{"formula": "MgNiF4", "sg": "I41md, tetragonal", "case": "at 600 K", "xc": "r2SCAN+U", "a-axis phonon thermal conductivity κ_ph [W m⁻¹ K⁻¹]": 5.7, "lattice thermal conductivity along [010] [W m⁻¹ K⁻¹]": 5.7, "κ_lat (c axis) [W m⁻¹ K⁻¹]": 7.9}
{"formula": "Eu2MnSi2O7", "sg": "P-421m", "xc": "PBEsol+U", "remark": "signs depend on the cell's orientation", "piezo constant e14 [C m⁻²]": -0.02, "piezo constant e36 [C m⁻²]": -0.14}
{"formula": "Ba2(CN2)Cl2", "sg": "C2/m, monoclinic", "xc": "r2SCAN+rVV10", "remark": "without LO-TO splitting", "maximum zone-center phonon frequency (no LO-TO splitting) [cm^-1]": 2013}
{"formula": "TlDySe2", "sg": "R-3m, rhombohedral", "xc": "r2SCAN+rVV10", "remark": "without LO-TO splitting", "maximum zone-center phonon frequency (no LO-TO splitting) [cm^-1]": 167}
{"formula": "Na2OsO4", "sg": "P-62m, hexagonal", "xc": "HSE06 + spin-orbit coupling", "remark": "The electrons are so heavy that they may hop rather than move in bands, which the calculation assumes", "intrinsic Seebeck coefficient at 900 K [μV K⁻¹]": 1007}
{"formula": "Na2CrO4", "sg": "Cmcm, orthorhombic", "xc": "DFT-r2SCAN", "mean onsite force constant of the sodium atoms [N/m]": 48, "mean onsite force constant of the chromium atoms [N/m]": 1027, "mean onsite force constant of the oxygen atoms [N/m]": 268}
{"formula": "CaIn2Se4", "sg": "Cccm, orthorhombic", "case": "at 600 K", "xc": "r2SCAN+rVV10", "κ-weighted median phonon group velocity for transport along the least conductive direction [km s⁻¹]": 1.5, "median heat-carrier lifetime in the least thermally conductive direction [ps]": 4.7}
{"formula": "SrAlB3O7", "sg": "Cmme", "xc": "DFT-r2SCAN", "frequency ω of the strongest infrared-active mode [cm^-1]": 1227, "infrared intensity I_IR of the strongest IR-active phonon [km/mol]": 2207, "sum of infrared (IR) band intensities [km/mol]": 10838, "ω_LO,max [cm^-1]": 1383}
{"formula": "AgCu3In4Te8", "sg": "P1, triclinic", "case": "electron carriers", "xc": "r2SCAN + spin-orbit coupling", "remark": "The undoped crystal's own electrons and holes change the coefficient by 10 μV/K or more up to 10¹⁸ per cm³ at 600 K and up to 10¹⁸ at 900 K, and the second set's often at heavier doping and lower temperature too. Those values hang on the gap, and on giving electrons and holes the same relaxation time. r2SCAN usually makes a gap too narrow. HSE06 gives these bands a gap of 0.75 eV", "Seebeck coefficient at 600 K and a carrier concentration of 1e+18 cm⁻³ [μV K⁻¹]": -214, "Seebeck coefficient at 600 K and a carrier concentration of 1e+19 cm⁻³ [μV K⁻¹]": -109, "Seebeck coefficient at 600 K and a carrier concentration of 1e+20 cm⁻³ [μV K⁻¹]": -100}
{"formula": "Cs3Mo2Br9", "sg": "P63/mmc", "xc": "r2SCAN+U+rVV10", "c_V(298 K) [J g⁻¹ K⁻¹]": 0.259}
{"formula": "ω-FeCu2Al7", "case": "Cu(2p) photoemission peak, reference: copper, in space group 225", "xc": "DFT-r2SCAN", "core-level binding energy referenced to the Fermi level [eV]": 934.04, "ΔBE [eV]": 1.34, "initial-state term of the binding energy shift ΔE_B [eV]": 1.47, "core-hole screening contribution to the binding energy shift [eV]": -0.13}
{"formula": "β-KSiH3", "xc": "DFT-r2SCAN", "electronic part of the relative permittivity (ε_el)": 3.63, "ε_ion": 3.03, "refractive index": 1.90, "optical birefringence": 0.116, "normal-incidence reflectance below the band gap": 0.097, "electronic polarisability [Å³ per formula unit]": 8.91}
{"formula": "SrTb2S4", "sg": "Pnma", "xc": "DFT-r2SCAN", "frequency ω of the strongest infrared-active mode [cm^-1]": 184, "infrared intensity I_IR of the strongest IR-active phonon [km/mol]": 1174, "sum of infrared (IR) band intensities [km/mol]": 3331, "ω_LO,max [cm^-1]": 351}
{"formula": "Mn2TiS4", "sg": "Imma, orthorhombic", "case": "at 300 K", "xc": "DFT-r2SCAN", "wavenumber below which vibrational modes carry 50% of the heat current [cm^-1]": 42, "wavenumber below which vibrational modes carry 90% of the heat current [cm^-1]": 120}
{"formula": "ZrMoO4", "sg": "C2/m, monoclinic", "case": "at 300 K", "xc": "r2SCAN+U", "wavenumber below which vibrational modes carry 50% of the heat current [cm^-1]": 93, "wavenumber below which vibrational modes carry 90% of the heat current [cm^-1]": 242}
{"formula": "cubic AlSb", "case": "electron carriers", "xc": "r2SCAN + spin-orbit coupling", "maximum power factor divided by relaxation time at 300 K [×10¹⁰ W/(m K² s)]": 20, "maximum power factor divided by relaxation time at 600 K [×10¹⁰ W/(m K² s)]": 74, "maximum power factor divided by relaxation time at 900 K [×10¹⁰ W/(m K² s)]": 150}